Q: What does r2SCAN give for Mn4Fe3Ga2 in P-1, no. 2?
A: The cell volume per atom is 13 Å³ per atom.

Task: estimate the r2SCAN+rVV10 result for LaAgSb2 in P4/nmm.
Answer: cell volume per atom 26 Å³ per atom

Q: What does HSEsol give for La12Mo11ReON35 in P1, no. 1?
A: The cell volume per atom is 16 Å³ per atom.

Q: What does r2SCAN give for AlZrNbO6 in P321?
A: The cell volume per atom is 11 Å³ per atom.

Task: estimate the r2SCAN result for NiCu2In5Sn in P3m1, no. 156.
Answer: cell volume per atom 20 Å³ per atom

Task: estimate the r2SCAN result for Ir2SnB in P-62m, no. 189.
Answer: cell volume per atom 15 Å³ per atom

Q: What does PBEsol give for MgTi2N3 in P-3m1, no. 164?
A: The cell volume per atom is 10 Å³ per atom.

Q: What does r2SCAN give for Mn4Rh3Pd2Cd3 in P4/mmm, no. 123?
A: The cell volume per atom is 16 Å³ per atom.